Formula; Method; log10 of the rate constant of the forward reaction in s⁻¹ at 200 °C; log10 of the rate constant of the forward reaction in s⁻¹ at 300 °C; log10 of the rate constant of the forward reaction in s⁻¹ at 400 °C; log10 of the reverse rate coefficient in s⁻¹ per surface site at 300 °C, for unit coverages of the reacting species
F atom transfer from adsorbed Al(CH3)F to the Al-terminated Ni2Al3(10-11) surface, leaving Al(CH3)*; harmonic transition-state theory on RPBE//rev-vdW-DF2; 9.9; 10.4; 10.9; 7.1